{"formula": "lanthanum rhodium phosphide La₆Rh₂₀P₁₃", "sg": "P3̄", "xc": "r²SCAN", "n(La 5d) per atom summed over filled states": 2.2, "lanthanum 5d band centre (filled states only, Fermi level at zero) [eV]": -3.31, "n(La 4f) per atom summed over filled states": 0.2, "lanthanum 4f band centre (filled states only, Fermi level at zero) [eV]": -2.29, "n(Rh 4d) per atom summed over filled states": 8.2, "rhodium 4d band centre (filled states only, Fermi level at zero) [eV]": -3.23}
{"formula": "Ca-Ir-Ga compound Ca₃IrGa₃", "sg": "C2/m", "case": "Mössbauer signal from 193Ir nuclei", "xc": "r²SCAN", "Ir Mössbauer isomer shift with respect to iridium metal [mm/s]": 0.47}
{"formula": "Mn2TaGa", "sg": "P4/mmm", "xc": "r²SCAN", "total magnetic moment per atom [Bohr magnetons per atom]": 1.05}
{"formula": "Ti5Au2Si2", "sg": "Cmce", "xc": "r²SCAN", "DOS at EF [per eV per atom]": 0.78}